Calculated properties

Pt3Hg (space group Pm-3m), (111) surface plane, 9.3 Å thick film by DFT (r2SCAN) => work function 5.16 eV